{"compound": "NaNCO", "space_group": "R3m", "method": "r²SCAN", "harmonic mean of the directional hole effective masses [mₑ]": 2.328}
{"compound": "AlAuHf", "space_group": "F4̄3m", "method": "DFT-LDA", "harmonic mean of the directional hole effective masses [mₑ]": 0.256, "Voigt–Reuss–Hill shear modulus [GPa]": 65.97, "VRH-averaged elastic modulus E [GPa]": 171.7, "elastic tensor component C11 [GPa]": 213.3, "elastic tensor component C12 [GPa]": 109.8}
{"compound": "Ga₄P₂AsSb", "space_group": "P4̄m2", "method": "GGA-PBEsol", "harmonic mean of the directional hole effective masses [mₑ]": 0.109, "Voigt–Reuss–Hill shear modulus [GPa]": 43.07, "VRH-averaged elastic modulus E [GPa]": 107.4, "elastic tensor component C11 [GPa]": 137.6, "elastic tensor component C12 [GPa]": 24.56}
{"compound": "CrMgO₄", "space_group": "P2₁/c", "method": "r2SCAN+rVV10", "remark": "doubtful", "harmonic mean of the directional hole effective masses [mₑ]": 3.018}